First-principles data

[harmonic transition-state theory on rev-vdW-DF2] the reaction CI* → C* + I* on Ru(0001) (remark: this method missed its lab check on barriers; no saddle was found on the path): log10 k_fwd (s⁻¹) at 200 °C = 13.0, log10 k_fwd (s⁻¹) at 300 °C = 13.1, log10 k_fwd (s⁻¹) at 400 °C = 13.1, log10 of the reverse rate constant in s⁻¹ at 300 °C, per site at unit coverages = -3.4
[harmonic transition-state theory on RPBE//rev-vdW-DF2] the reaction MoHCl3* → MoCl3* + H* on Mo(110) (remark: further bonds break past the saddle): log10 k_fwd (s⁻¹) at 200 °C = 5.9, log10 k_fwd (s⁻¹) at 300 °C = 7.2, log10 k_fwd (s⁻¹) at 400 °C = 8.2, log10 of the reverse rate constant in s⁻¹ at 300 °C, per site at unit coverages = 10.5